First-principles data

Crystal, Space group, Case, Method, Remark, Result
Be0.933Ag0.067Se, F-43m, random alloy, r2SCAN, "Its Ag was calculated without spin, though such an ion may have a moment. In our three tests the state with spin was the lower, so these values may be a wrong state's", volume 17.7 Å³/atom
gallium mononitride, -, (Mn(Ga) + Cd(Ga)) complex, HSE06, -, transition level above valence band (+1/0) 0.85 eV; transition level below conduction band (+1/0) 2.35 eV; transition level above valence band (0/-1) 1.30 eV; transition level below conduction band (0/-1) 1.90 eV; transition level above valence band (-1/-2) 2.41 eV; transition level below conduction band (-1/-2) 0.79 eV
LaZnSbS, "R-3m, no. 166", "(0001) surface plane, outermost layer Zn, subsurface Sb", r2SCAN+rVV10, -, tensile surface stress averaged over directions 0.3 N/m
La2WO6, "Pmn2_1, no. 31", "La(i) center, in the growth regime where the defect forms most readily", r2SCAN with HSE06 band edges, further charges may be stable, formation energy with Fermi level in mid gap -2.08 eV
α-Al2O3, R-3c, N on O's site next to Zr on Al's site, HSE06, N_O–Zr_Al(+4) may not be converged; the host may rearrange around N_O–Zr_Al(+4), metastable transition level above valence band (+4/+3) 1.27 eV; metastable transition level below conduction band (+4/+3) 6.83 eV
epsilon-dititanium nitride, -, "neutral V(N) center, N-rich", r2SCAN, -, unrelaxed formation energy 4.74 eV; change of net moment 0.0 μB
Ag2MgSiS4, "I-4, no. 82", "(112) surface plane, outermost layer S, subsurface 2 S and, on the other side, outermost layer S, subsurface Ag2MgSi", r2SCAN, -, mean surface energy 0.59 J/m²; filled surface states above valence top 0.54 eV; mean tensile surface stress averaged over directions 0.0 N/m
ordered Hf0.5Zr0.5O2, "Pc, no. 7", "(Si(Hf) + F(O)) complex, alloy in an ordered configuration", HSE06, -, binding energy (positive if they attract) (F_O(+1) + Si_Hf(0) → F_O–Si_Hf(+1)) 0.81 eV
PtSe, "P4_2/mmc, no. 131", "(101) surface plane, outermost layer Se, subsurface 2 Pt", r2SCAN, -, tensile surface stress averaged over directions -0.1 N/m
NiMoO4, Cmcm, "(110) surface, ending in O over Mo and 3 O", r2SCAN+U, -, surface energy 0.86 J/m2
CsSmZnTe3, Cmcm, "(001) surface, ending in half a plane of CsZnTe over Te, from the bulk band edges", r2SCAN+rVV10, 4f levels left out, electron affinity 2.95 eV
monoclinic zirconium(IV) oxide, -, Sn(Zr) center, r2SCAN with HSE06 band edges, further charges may be stable, transition level above valence band (0/-2) 4.38 eV; transition level below conduction band (0/-2) 0.82 eV
TiSb2, I4/mcm, "(101) surface, ending in Sb over Ti", r2SCAN, -, tensile surface stress averaged over directions 1.6 N/m
Zr2Ni2In, "P4/mbm, no. 127", "In–Ni antisite pair, charge: 0", r2SCAN, -, energy to exchange two nearby atoms 2.10 eV
Nb5Ge, "Cmmm, no. 65", "(110) surface plane, outermost layer Ge, subsurface Nb and, on the other side, outermost layer Nb, subsurface Nb and Nb", r2SCAN, -, mean surface energy 2.28 J/m²; mean tensile surface stress averaged over directions 3.2 N/m
polar orthorhombic hafnium(IV) oxide, -, "Ru hopping between interstitial positions, 2+ charge state", CCSD(T) embedded in RPA+, this method missed its lab check, migration barrier (along [0 0 1]) 3.80 eV
BaZrSi2O7, "P2_1/c, no. 14", "(010) surface plane, outermost layer Zr, subsurface Ba, from the bulk band edges", HSE06, -, electron affinity -0.62 eV
Ba2CaIrO6, Fm-3m, "(111) surface, ending in half a plane of Ca over Ba, from the bulk band edges", r2SCAN, -, ionization potential 2.73 eV
CaCuN, P42/mmc, Ca on Cu's site, r2SCAN with HSE06 band edges, further charges may be stable, transition level above valence band (+1/0) 1.37 eV; transition level below conduction band (+1/0) 0.01 eV
Hf2PSe2, R-3m, -, r2SCAN+rVV10, -, layer strain when freed 0.0 %; layer spacing in the crystal 9.24 Å; shortest contact between layers 3.73 Å
AuAsO4, "C2/c, no. 15", H(i) center, r2SCAN with HSE06 band edges, -, unpaired electrons (charge +1) 0.00; unpaired electrons (charge 0) 1; unpaired electrons (charge -1) 0.00
Sc6Te2Se, C2/m, -, r2SCAN, -, nearest neighbours (Sc–Se) 2.62 Å; nearest neighbours (Sc–Te) 2.95 Å
V8N, "P4_2/mnm, no. 136", "(210) surface plane, outermost layer V, subsurface 2 V (out of 3 V) and 2 V", r2SCAN, -, work function 3.97 eV
Sr3ZnRhO6, "R-3c, no. 167", "(11-20) surface plane, outermost layer 2 Sr, subsurface 2 O", r2SCAN, -, moment within spheres of topmost atoms (Rh) 0.51 μB